{"formula": "β-Ga2O3", "sg": "C2/m", "case": "F on O's site next to Sn on Ga's site, charge 0, on the O site with 3 Ga at 1.84 to 1.94 Å and the Ga site with 6 O at 1.94 to 2.07 Å, atom: F with 2 Ga at 1.90 to 2.02 Å and 2 O at 2.45 to 2.47 Å, part of the defect", "xc": "r2SCAN", "QTAIM atomic charge of F in the ground state [e]": -0.81}